Calculated properties

According to r²SCAN, the Ta-Ni-Au compound TaNi4Au (F-43m) has an average partial charge on tantalum by Bader partitioning of 1.55 e, an average partial charge on nickel by Bader partitioning of -0.22 e and an average partial charge on gold by Bader partitioning of -0.68 e.
According to r²SCAN, the Na-Au-Ga compound NaAu2Ga4 (Pnma) has an average partial charge on sodium by Bader partitioning of 0.85 e, an average partial charge on gold by Bader partitioning of -1.08 e and an average partial charge on gallium by Bader partitioning of 0.33 e.
At the r²SCAN level, Cu2SiS3 (Imm2) shows an average partial charge on copper by Bader partitioning of 0.54 e, an average partial charge on silicon by Bader partitioning of 2.52 e and an average partial charge on sulfur by Bader partitioning of -1.20 e.
According to r²SCAN, the Mo-Rh-Pt compound MoRh2Pt (Amm2) has an average partial charge on molybdenum by Bader partitioning of 1.11 e, an average partial charge on rhodium by Bader partitioning of -0.25 e and an average partial charge on platinum by Bader partitioning of -0.60 e.
According to r²SCAN, AlSrSbO5 (C2/c) has an average partial charge on strontium by Bader partitioning of 1.65 e, an average partial charge on aluminum by Bader partitioning of 2.56 e, an average partial charge on antimony by Bader partitioning of 3.15 e and an average partial charge on oxygen by Bader partitioning of -1.47 e.
According to r²SCAN, the Sr-Rh-Ir-Ga compound Sr2RhIrGa4 (Amm2) has an average partial charge on strontium by Bader partitioning of 1.37 e, an average partial charge on rhodium by Bader partitioning of -1.22 e, an average partial charge on iridium by Bader partitioning of -1.56 e and an average partial charge on gallium by Bader partitioning of 0.01 e.
At the r²SCAN level, Mg5Ga5Al2 (C2/m) shows an average partial charge on magnesium by Bader partitioning of 1.52 e, an average partial charge on gallium by Bader partitioning of -1.61 e and an average partial charge on aluminum by Bader partitioning of 0.23 e.
At the r²SCAN level, RbZn4B3O9 (P2/c) shows an average partial charge on rubidium by Bader partitioning of 0.89 e, an average partial charge on zinc by Bader partitioning of 1.35 e, an average partial charge on boron by Bader partitioning of 2.41 e and an average partial charge on oxygen by Bader partitioning of -1.51 e.
At the r2SCAN+rVV10 level, the lanthanum aluminum telluride La5Al2Te2 (Cmce) shows an average partial charge on lanthanum by Bader partitioning of 1.19 e, an average partial charge on aluminum by Bader partitioning of -1.54 e and an average partial charge on tellurium by Bader partitioning of -1.44 e.
According to r2SCAN+rVV10, BaGeSb (P-6m2) has an average partial charge on barium by Bader partitioning of 1.29 e, an average partial charge on germanium by Bader partitioning of -0.58 e and an average partial charge on antimony by Bader partitioning of -0.71 e.
According to r2SCAN+U, CrPO4F (P-1) has an average partial charge on chromium by Bader partitioning of 2.24 e, an average partial charge on phosphorus by Bader partitioning of 3.90 e, an average partial charge on oxygen by Bader partitioning of -1.37 e and an average partial charge on fluorine by Bader partitioning of -0.67 e.
At the r²SCAN level, W2MnB2 (P4/mbm) shows an average partial charge on tungsten by Bader partitioning of 0.79 e, an average partial charge on manganese by Bader partitioning of 0.44 e and an average partial charge on boron by Bader partitioning of -1.00 e.
At the r²SCAN level, the V-Pd-Cu compound V2Pd9Cu (P4/mmm) shows an average partial charge on vanadium by Bader partitioning of 1.30 e, an average partial charge on palladium by Bader partitioning of -0.32 e and an average partial charge on copper by Bader partitioning of 0.26 e.
According to r²SCAN, the La-Co-Cu compound LaCo3Cu2 (P6/mmm) has an average partial charge on lanthanum by Bader partitioning of 1.41 e, an average partial charge on cobalt by Bader partitioning of -0.23 e and an average partial charge on copper by Bader partitioning of -0.37 e.
According to r²SCAN, the Sr-Rh-Cu-Sn compound Sr2Rh3CuSn4 (P-4m2) has an average partial charge on strontium by Bader partitioning of 1.42 e, an average partial charge on rhodium by Bader partitioning of -1.03 e, an average partial charge on copper by Bader partitioning of -0.30 e and an average partial charge on tin by Bader partitioning of 0.14 e.
At the r2SCAN+rVV10 level, C10H6N6O3 (P-1) shows an average partial charge on carbon by Bader partitioning of 0.30 e, an average partial charge on hydrogen by Bader partitioning of 0.14 e, an average partial charge on oxygen by Bader partitioning of -0.72 e and an average partial charge on nitrogen by Bader partitioning of -0.28 e.
According to r²SCAN, the calcium plutonium hydride Ca4PuH10 (R-3m) has an average partial charge on calcium by Bader partitioning of 1.50 e, an average partial charge on plutonium by Bader partitioning of 1.47 e and an average partial charge on hydrogen by Bader partitioning of -0.75 e.
At the r²SCAN level, the calcium indium germanide CaIn2Ge (P4/mmm) shows an average partial charge on calcium by Bader partitioning of 1.31 e, an average partial charge on indium by Bader partitioning of -0.21 e and an average partial charge on germanium by Bader partitioning of -0.89 e.
At the r²SCAN level, the La-Rh-Ga compound La2Rh2Ga3 (C2/m) shows an average partial charge on lanthanum by Bader partitioning of 1.35 e, an average partial charge on rhodium by Bader partitioning of -1.14 e and an average partial charge on gallium by Bader partitioning of -0.14 e.
According to r²SCAN, the Ir-Pd-Al compound Ir2PdAl8 (Immm) has an average partial charge on iridium by Bader partitioning of -5.25 e, an average partial charge on palladium by Bader partitioning of -2.52 e and an average partial charge on aluminum by Bader partitioning of 1.63 e.
At the r²SCAN level, Ag2Se2O7 (P21/c) shows an average partial charge on silver by Bader partitioning of 0.82 e, an average partial charge on selenium by Bader partitioning of 2.90 e and an average partial charge on oxygen by Bader partitioning of -1.06 e.
At the r²SCAN level, the Ag-Zn-Al compound Ag3Zn7Al (P3m1) shows an average partial charge on silver by Bader partitioning of -0.29 e, an average partial charge on zinc by Bader partitioning of 0.00 e and an average partial charge on aluminum by Bader partitioning of 0.89 e.
According to r²SCAN, the indium niobium sulfide InNb4S8 (P63/mmc) has an average partial charge on indium by Bader partitioning of 1.42 e, an average partial charge on niobium by Bader partitioning of 1.59 e and an average partial charge on sulfur by Bader partitioning of -0.97 e.
At the r²SCAN level, the molybdenum palladium nitride Mo3Pd2N (P4132) shows an average partial charge on molybdenum by Bader partitioning of 0.93 e, an average partial charge on palladium by Bader partitioning of -0.63 e and an average partial charge on nitrogen by Bader partitioning of -1.51 e.
According to r2SCAN+rVV10, C10H12N2O7 (P1) has an average partial charge on carbon by Bader partitioning of 0.70 e, an average partial charge on hydrogen by Bader partitioning of 0.34 e, an average partial charge on oxygen by Bader partitioning of -1.24 e and an average partial charge on nitrogen by Bader partitioning of -1.23 e.
According to r2SCAN+rVV10, the cesium tin selenide Cs2Sn2Se3 (P-1) has an average partial charge on cesium by Bader partitioning of 0.79 e, an average partial charge on tin by Bader partitioning of 0.77 e and an average partial charge on selenium by Bader partitioning of -1.04 e.
At the r²SCAN level, Sc3TlB (Pm-3m) shows an average partial charge on scandium by Bader partitioning of 1.53 e, an average partial charge on thallium by Bader partitioning of -2.11 e and an average partial charge on boron by Bader partitioning of -2.48 e.
At the r²SCAN level, the La-Pt-Ag compound La6PtAg5 (Cmmm) shows an average partial charge on lanthanum by Bader partitioning of 1.34 e, an average partial charge on platinum by Bader partitioning of -1.99 e and an average partial charge on silver by Bader partitioning of -1.21 e.
According to r²SCAN, the Ti-Ni-Al compound TiNi4Al3 (P4/mmm) has an average partial charge on titanium by Bader partitioning of 1.42 e, an average partial charge on nickel by Bader partitioning of -1.65 e and an average partial charge on aluminum by Bader partitioning of 1.73 e.
At the r2SCAN+U level, the strontium neptunium oxide Sr3NpO6 (R-3) shows an average partial charge on strontium by Bader partitioning of 1.61 e, an average partial charge on neptunium by Bader partitioning of 2.78 e and an average partial charge on oxygen by Bader partitioning of -1.27 e.
At the r2SCAN+U level, Y3VO5(OH)3 (P21/m) shows an average partial charge on yttrium by Bader partitioning of 2.27 e, an average partial charge on vanadium by Bader partitioning of 2.12 e, an average partial charge on oxygen by Bader partitioning of -1.33 e and an average partial charge on hydrogen by Bader partitioning of 0.57 e.
At the r²SCAN level, the calcium nickel silicide CaNi6Si4 (P-6m2) shows an average partial charge on calcium by Bader partitioning of 1.34 e, an average partial charge on nickel by Bader partitioning of -0.36 e and an average partial charge on silicon by Bader partitioning of 0.20 e.